Formula; System; Theory; Remark; Result
β-Si3N4(0001) with 6.0 NH2 and 6.0 NH per nm²; reaction N-H* + ScCp3 → N-Sc(C5H5)2* + CpH (first ligand exchange), 1.50 nm² cell; r2SCAN+rVV10; not checked against measurements; "reaction energy (from the separated reactants to the separated products) 0.11 eV; reaction energy (from the separated reactants to the separated products, at the best site found) 0.03 eV; reaction energy (from the separated reactants to the adsorbed products, before desorption) -0.27 eV; desorption energy of the gaseous product 0.38 eV"
amorphous mixed oxide of indium, gallium and zinc in the atomic proportions 3:1:1; "O atom (bonded to 2 In and 1 Zn; 1.93 Å from the defect) at interstitial H (charge +1; as a hydroxyl; nearest metals Ga at 2.4 Å, Zn at 2.4 Å, Zn at 2.7 Å, In at 3.0 Å and In at 3.2 Å)"; LAK on r2SCAN geometries; "such values missed their lab check; a learned potential made the glass"; quadrupole coupling C_Q of ¹⁷O 4.04 MHz